DFT results

We ran HSE06-D3(BJ)//r2SCAN+rVV10 on the etch step PF3(g) → F (on 1 Hf) + PF2 (on 2 Hf and 1 O) (PF3 breaking its P-F bond) on bare monoclinic HfO2(-111) (1.31 nm² cell) (remark: not checked against measurements; the path starts from an adduct; the saddle covers only a later part of the step) and found that its forward activation barrier starting from the adsorbed reactant is 0.04 eV, its ETS relative to the separated reactants is -1.33 eV and its largest cumulative energy rise between any state and a later one on the reaction pathway is 0.04 eV.

When the ligand transfer F* + AlCl(CH3)2 → CH3* + AlFCl(CH3), which hands CH3 to a top Hf atom (originally bonded to 6 F) on HfF4(100) (A = 1.52 nm² per surface cell) is calculated with r2SCAN+rVV10 (remark: this method missed its lab check on barriers; a higher saddle may lie on the way; a lower path may exist; the barrier may be largely the molecule's release from another site), the forward activation barrier starting from the adsorbed reactant is 1.25 eV, the ETS relative to the separated reactants is -0.61 eV, the reverse barrier from the adsorbed products is 0.97 eV and the effective barrier including desorption, defined as the largest rise from any state to a later state is 2.19 eV.

We ran r2SCAN+rVV10 on the reaction Al(CH3)3(g) → Al(CH3)2* + CH3* (dissociative adsorption; Al(CH3)2 goes to the N atom and CH3 to the Al atom) at two bonded surface atoms (bare Al and bare N) on clean (10-10) surface of AlN (lateral cell area of 1.23 nm²) (remark: this method missed its lab check on barriers) and found that its surface reaction barrier from the adsorbed reactant, E_act is 0.07 eV, its TS energy vs. separated reactants is -2.94 eV and its reverse activation barrier Ea(rev) is 0.17 eV.

We ran r2SCAN+rVV10 on the reaction SiH4(g) → SiH3* + H* (dissociative adsorption) at the two atoms of the upper terrace's last dimer (bare Si and bare Si) on otherwise H-covered Si(001)-(2×1) with SB steps (rebonded) (lateral cell area of 4.73 nm²) (remark: this method missed its lab check on barriers) and found that its surface reaction barrier from the adsorbed reactant, E_act is 0.21 eV, its TS energy vs. separated reactants is -0.02 eV, its reverse activation barrier Ea(rev) is 2.23 eV and its max(Ej − Ei) over all states i and later states j of the reaction path is 0.21 eV.

When the reaction H* + H* → H2(g) (recombinative desorption) at neighbouring atoms of two dimers in one row (Ge-H and Ge-H) on Si(001) 2×1 surface with the first layer replaced by Ge, without co-adsorbates (lateral cell area of 2.36 nm²) is calculated with rev-vdW-DF2//r2SCAN+rVV10 (remark: r2SCAN+rVV10 missed its lab check on barriers; a state with two lone dangling bonds may have a lower, spin-polarized form), the activation barrier relative to the start of the reaction pathway is 1.28 eV and the reverse barrier from the adsorbed products is 0.66 eV.

We ran optB88-vdW//r2SCAN+rVV10 on the reaction ethanedithiol → C2H5S2* + H* (by S-H scission, opening one of the surface's Si-O bonds; ethanedithiol = 1,2-ethanedithiol) on methylated amorphous SiO2 (a model of SiOCH), with 2.8 Si-CH3 and 1.4 OH per nm² (1.45 nm² cell) (remark: r2SCAN+rVV10 missed its lab check on barriers; one patch of a glass that a learned potential made; the slab may have a lower form) and found that its ETS − EIS, with the adsorbed state as initial state (IS) is 1.47 eV and its apparent activation energy relative to the separated reactants is 0.48 eV.

We ran r2SCAN+rVV10 on the etch step HF(g) → F (on 1 Ga) + H (on 1 As) (HF splitting its H-F bond, starting over Ga and As) on bare (110) surface of GaAs (1.35 nm² slab model) (remark: not checked against measurements) and found that its E(TS) − E(adsorbed reactants) is 0.33 eV, its ETS (relative to separated reactants) is -0.25 eV and its backward barrier is 0.44 eV.

We ran r2SCAN+rVV10 on the reaction benzaldehyde → C7H5O* + H* (by C-H scission, with the H going to the surface's N) on bare TiN(100) surface (slab cell with a surface area of 1.16 nm²) (remark: this method missed its lab check on barriers) and found that its ETS − EIS, with the adsorbed state as initial state (IS) is 2.15 eV and its apparent activation energy relative to the separated reactants is -0.20 eV.

We ran r2SCAN+rVV10 on the reaction Mg (adatom) + In (top layer) → Mg (top layer) + In (adatom) (an adatom's exchange into the top layer) on clean (110) surface of InP (lateral cell area of 1.47 nm²) (remark: not checked against measurements; its electronic state is in doubt) and found that its activation barrier is 0.86 eV, its reverse activation barrier Ea(rev) is 1.58 eV and its max(Ej − Ei) over all states i and later states j of the reaction path is 0.86 eV.

We ran r2SCAN+rVV10 on the ligand transfer F* + SiCl4 → Cl* + SiFCl3, which hands Cl to a top Sn atom (originally bonded to 5 O and 1 F) on rutile SnO2(110) fluorinated to a coverage of 9.3 F atoms/nm² (A = 1.29 nm² per surface cell) (remark: this method missed its lab check on barriers; sensitive to the slab's thickness) and found that its forward activation barrier starting from the adsorbed reactant is 1.14 eV, its ETS relative to the separated reactants is 0.69 eV, its reverse barrier from the adsorbed products is 1.92 eV and its effective barrier including desorption, defined as the largest rise from any state to a later state is 1.14 eV.

We ran rev-vdW-DF2//r2SCAN+rVV10 on the reaction aniline → NHPh* + H* (by N-H scission) on amorphous WO3 with 4.1 OH per nm² (a model of tungsten's native oxide) (1.46 nm² cell) (remark: r2SCAN+rVV10 missed its lab check on barriers; one patch of a glass that a learned potential made) and found that its ETS − EIS, with the adsorbed state as initial state (IS) is 1.62 eV and its apparent activation energy relative to the separated reactants is 0.64 eV.

When the etch step *GaCl + *N + HF(g) + H2O(g) → *GaCl-F + *N-H + H2O(g) (HF splitting its H-F bond over GaCl and N, with H2O as the proton's relay) on GaN(0001), with three Cl for every four top Ga atoms (reactant-state bonds at one N centre: r(N–Ga) = 1.93/1.94/1.95/1.98 Å, cell area = 1.05 nm²) is calculated with HSE06-D3(BJ)//r2SCAN+rVV10 (remark: not checked against measurements; a higher saddle may lie on the way; other bonds change too; the polar slab has an unscreened field; the saddle covers only a later part of the step), the forward activation barrier starting from the adsorbed reactant is 1.90 eV, the ETS relative to the separated reactants is 0.67 eV and the effective barrier including desorption, defined as the largest rise from any state to a later state is 1.95 eV.